First-principles data

Compound  Space group  Case  Method  Remark  Result  lab value
NaGeCl₃  No. 161  -  LDA  -  calculated widest gap in the density of states around E_F 3.581 eV; calculated energy of the lowest unoccupied state relative to the highest occupied state 3.581 eV  -
davemaoite (calcium metasilicate)  No. 221  -  LDA  -  calculated widest gap in the density of states around E_F 3.744 eV; calculated energy of the lowest unoccupied state relative to the highest occupied state 3.744 eV  -
LiBa2ReN4  P21/m  W substituting for Re, 12.5% W  HISS  doubtful  calculated widest gap in the density of states around E_F 1.940 eV  -
TlMgF₃ fluoroperovskite  -  -  r²SCAN0  -  calculated widest gap in the density of states around E_F 6.271 eV; calculated energy of the lowest unoccupied state relative to the highest occupied state 6.271 eV  -
Li7TaO6  R3  S substituting for O (6-fold site), 1 in 24  SCAN+rVV10  -  calculated widest gap in the density of states around E_F 4.152 eV; calculated energy of the lowest unoccupied state relative to the highest occupied state 4.152 eV  -
GeAs₂Te₄  No. 166  W-on-Ge substitution, 1 in 4  HSE06  doubtful: the moment doesn't fit the electron count, so bands are partly filled on this k-mesh  calculated widest gap in the density of states around E_F 0.312 eV; calculated energy of the lowest unoccupied state relative to the highest occupied state 0.000 eV; net spin magnetisation per cell 3 Bohr magnetons; maximum local spin moment 2.031 Bohr magnetons  -
Mg3Ga2Si3N8  P-4  Al substituting for Ga (site 1 of 2), 1 in 4  DSH  -  calculated widest gap in the density of states around E_F 5.041 eV; calculated energy of the lowest unoccupied state relative to the highest occupied state 5.041 eV  -
Cd2Hg2SeTe3  P-4m2  -  CAM-B3LYP  -  calculated widest gap in the density of states around E_F 2.699 eV; calculated energy of the lowest unoccupied state relative to the highest occupied state 2.699 eV  -
Cu₃P₂O₈  No. 146  -  B1WC  not the ground state; doubtful  calculated widest gap in the density of states around E_F 2.581 eV  -
MgCd3Se4  P-43m  P substituting for Se, 1 in 16  HSE06  -  calculated widest gap in the density of states around E_F 1.780 eV; calculated energy of the lowest unoccupied state relative to the highest occupied state 0.000 eV  -
tantalum pentoxide (Ta₂O₅)  No. 59  vanadium-on-Ta substitution, 25% V  HISS+SOC  -  calculated widest gap in the density of states around E_F 3.833 eV; calculated energy of the lowest unoccupied state relative to the highest occupied state 3.833 eV  undoped Ta2O5 (phase not stated): band gap 4.0 eV
Cd₇Se₅Te₂  No. 160  -  CAM-B3LYP  -  calculated widest gap in the density of states around E_F 3.268 eV; calculated energy of the lowest unoccupied state relative to the highest occupied state 3.268 eV  -
lanthanum diphosphide (LaP₂)  No. 9  Zr-on-La substitution (site 2 of 4), 1 in 8  vdW-DF3-opt2  -  calculated widest gap in the density of states around E_F 0.400 eV; calculated energy of the lowest unoccupied state relative to the highest occupied state 0.000 eV  -
pyrite-type lead dioxide  -  Ge-on-Pb substitution, 25% Ge  LDA  -  calculated widest gap in the density of states around E_F 1.327 eV; calculated energy of the lowest unoccupied state relative to the highest occupied state 0.027 eV  undoped PbO2 (β, P42/mnm): optical gap 1.7 eV
NaSr3Be3B3O9F4  R3m  neutral B vacancy, 46-atom cell  r2SCAN  doubtful: the run may have ended in a false, metastable or unconverged electronic or spin state  calculated widest gap in the density of states around E_F 3.219 eV; calculated energy of the lowest unoccupied state relative to the highest occupied state 0.905 eV  -
Ga4BAs5  I-4  Bi substituting for As (next to 4 Ga), 1 in 15  rVV10  -  calculated widest gap in the density of states around E_F 0.545 eV; calculated energy of the lowest unoccupied state relative to the highest occupied state 0.545 eV  -
delafossite copper indium oxide  No. 166  Hf-on-In substitution, 1 in 7  PBEsol  -  calculated widest gap in the density of states around E_F 0.422 eV; calculated energy of the lowest unoccupied state relative to the highest occupied state 0.000 eV  -
CdBaOPo  No. 186  neutral O vacancy, 32-atom cell  HSE06  -  calculated widest gap in the density of states around E_F 1.438 eV; calculated energy of the lowest unoccupied state relative to the highest occupied state 1.438 eV  -
BeO  P42/mnm  Se substituting for Be, 6.25% Se  DSH  -  calculated widest gap in the density of states around E_F 4.990 eV; calculated energy of the lowest unoccupied state relative to the highest occupied state 4.990 eV  undoped BeO (P63mc): band gap 10.59 eV (ground-state structure, not zinc-blende)
ordered Al₀.₂₅In₀.₇₅As  No. 215  -  SCAN  -  calculated widest gap in the density of states around E_F 0.511 eV; calculated energy of the lowest unoccupied state relative to the highest occupied state 0.511 eV  -
HfGe₂Si₃N₈  No. 166  Sn-on-Si substitution, 1 in 6  HSE06  -  calculated widest gap in the density of states around E_F 2.335 eV; calculated energy of the lowest unoccupied state relative to the highest occupied state 2.335 eV  -
palmierite-type Nb₂Ba₃O₈  -  Ge-on-Nb substitution, 1 in 4  AM05  -  calculated widest gap in the density of states around E_F 4.482 eV; calculated energy of the lowest unoccupied state relative to the highest occupied state 0.000 eV  -
ordered Ga₀.₆Al₀.₄P₀.₆Sb₀.₄  No. 8  -  HSE06  -  calculated widest gap in the density of states around E_F 0.973 eV; calculated energy of the lowest unoccupied state relative to the highest occupied state 0.973 eV  -
quartz (silica)  No. 154  Nb-on-Si substitution, 1 in 9  r²SCAN0  doubtful  calculated widest gap in the density of states around E_F 3.990 eV  undoped SiO2 (quartz, P3121): band gap 9.0 eV (approximate)